When Ba4BiTe2Br (I4/mmm) is calculated with r2SCAN+rVV10, the electric field gradient (EFG) Vzz at bismuth nuclei is -9.28 ×10²¹ V/m², the ηQ(Bi) is 0.00, the magnitude of the Bi quadrupole coupling constant is 94.7 MHz, the frequency of the uppermost Bi NQR line is 15.8 MHz, the electric field gradient (EFG) Vzz at tellurium nuclei is 0.93 ×10²¹ V/m² and the ηQ(Te) is 0.00.
When Cs2KTlCl6 (Fm-3m) is calculated with r2SCAN+rVV10, the electric field gradient (EFG) Vzz at cesium nuclei is 0.00 ×10²¹ V/m², the electric field gradient (EFG) Vzz at potassium nuclei is 0.00 ×10²¹ V/m², the electric field gradient (EFG) Vzz at thallium nuclei is 0.00 ×10²¹ V/m², the electric field gradient (EFG) Vzz at chlorine nuclei is 12.0 ×10²¹ V/m², the ηQ(Cl) is 0.00 and the magnitude of the Cl quadrupole coupling constant is 23.7 MHz.
When Li3SrP2 (C2/m) is calculated with r2SCAN meta-GGA, the electric field gradient (EFG) Vzz at strontium nuclei is 1.92 ×10²¹ V/m², the ηQ(Sr) is 0.52, the magnitude of the Sr quadrupole coupling constant is 14.2 MHz and the frequency of the uppermost Sr NQR line is 2.31 MHz.
We ran r2SCAN meta-GGA on CrN (P63/mmc) and found that its electric field gradient (EFG) Vzz at nitrogen nuclei is -0.33 ×10²¹ V/m², its ηQ(N) is 0.55, its magnitude of the N quadrupole coupling constant is 0.165 MHz and its frequency of the uppermost N NQR line is 0.147 MHz.
When La6Ag5Sb (Immm) is calculated with r2SCAN meta-GGA, the electric field gradient (EFG) Vzz at antimony nuclei is -1.85 ×10²¹ V/m², the ηQ(Sb) is 0.11, the magnitude of the Sb quadrupole coupling constant is 24.4 MHz and the frequency of the uppermost Sb NQR line is 7.29 MHz.
When C15H13NO3 (P-1) is calculated with r2SCAN+rVV10, the electric field gradient (EFG) Vzz at nitrogen nuclei is -10.0 ×10²¹ V/m², the ηQ(N) is 0.27, the magnitude of the N quadrupole coupling constant is 4.96 MHz and the frequency of the uppermost N NQR line is 4.06 MHz.
We ran r2SCAN+rVV10 on Ag2GeTe4 (I-42m) and found that its electric field gradient (EFG) Vzz at silver nuclei is -3.50 ×10²¹ V/m², its ηQ(Ag) is 0.00, its electric field gradient (EFG) Vzz at germanium nuclei is -0.04 ×10²¹ V/m², its ηQ(Ge) is 0.00, its magnitude of the Ge quadrupole coupling constant is 0.204 MHz and its frequency of the uppermost Ge NQR line is 0.034 MHz.
We ran r2SCAN+rVV10 on Cs4HClF2 (P2/m) and found that its electric field gradient (EFG) Vzz at hydrogen nuclei is 0.024 ×10²¹ V/m², its ηQ(H) is 0.45, its magnitude of the H quadrupole coupling constant is 0.0017 MHz, its frequency of the uppermost H NQR line is 0.0014 MHz, its electric field gradient (EFG) Vzz at chlorine nuclei is 0.44 ×10²¹ V/m² and its ηQ(Cl) is 0.22.
We ran r2SCAN meta-GGA on Ca6Mg5Sn (Cmmm) and found that its electric field gradient (EFG) Vzz at tin nuclei is -2.64 ×10²¹ V/m² and its ηQ(Sn) is 0.09.
When LaNiPdSbAs (P4/nmm) is calculated with r2SCAN meta-GGA, the electric field gradient (EFG) Vzz at arsenic nuclei is -8.86 ×10²¹ V/m², the ηQ(As) is 0.00, the magnitude of the As quadrupole coupling constant is 66.6 MHz and the frequency of the uppermost As NQR line is 33.3 MHz.
We ran r2SCAN+rVV10 on Cs2KAlSb2 (Ibam) and found that its electric field gradient (EFG) Vzz at cesium nuclei is -7.82 ×10²¹ V/m², its ηQ(Cs) is 0.58, its magnitude of the Cs quadrupole coupling constant is 0.648 MHz, its frequency of the uppermost Cs NQR line is 0.134 MHz, its electric field gradient (EFG) Vzz at potassium nuclei is -2.77 ×10²¹ V/m² and its ηQ(K) is 0.85.
When Cs2Mn(SeO4)2·6H2O (P21/c) is calculated with r2SCAN+U, the electric field gradient (EFG) Vzz at cesium nuclei is 3.32 ×10²¹ V/m², the ηQ(Cs) is 0.46, the magnitude of the Cs quadrupole coupling constant is 0.275 MHz, the frequency of the uppermost Cs NQR line is 0.058 MHz, the electric field gradient (EFG) Vzz at manganese nuclei is -2.40 ×10²¹ V/m² and the ηQ(Mn) is 0.54.
When Sc4Ru3Ga (R-3m) is calculated with r2SCAN meta-GGA, the electric field gradient (EFG) Vzz at gallium nuclei is -0.74 ×10²¹ V/m², the ηQ(Ga) is 0.00, the magnitude of the Ga quadrupole coupling constant is 3.07 MHz and the frequency of the uppermost Ga NQR line is 1.53 MHz.
We ran r2SCAN meta-GGA on Fr2RbBiF6 (P21/c) and found that its electric field gradient (EFG) Vzz at francium nuclei is -7.87 ×10²¹ V/m², its ηQ(Fr) is 0.12, its electric field gradient (EFG) Vzz at rubidium nuclei is 0.94 ×10²¹ V/m², its ηQ(Rb) is 0.73, its magnitude of the Rb quadrupole coupling constant is 3.03 MHz and its frequency of the uppermost Rb NQR line is 1.65 MHz.
When RbGeVTe3 (P21/m) is calculated with r2SCAN+rVV10, the electric field gradient (EFG) Vzz at rubidium nuclei is -3.13 ×10²¹ V/m², the ηQ(Rb) is 0.63, the magnitude of the Rb quadrupole coupling constant is 10.1 MHz, the frequency of the uppermost Rb NQR line is 5.38 MHz, the electric field gradient (EFG) Vzz at germanium nuclei is -7.62 ×10²¹ V/m² and the ηQ(Ge) is 0.14.
We ran r2SCAN meta-GGA on Y6NbO12 (R-3) and found that its electric field gradient (EFG) Vzz at yttrium nuclei is -8.17 ×10²¹ V/m², its ηQ(Y) is 0.22, its electric field gradient (EFG) Vzz at niobium nuclei is 10.1 ×10²¹ V/m², its ηQ(Nb) is 0.35, its magnitude of the Nb quadrupole coupling constant is 78.0 MHz and its frequency of the uppermost Nb NQR line is 12.9 MHz.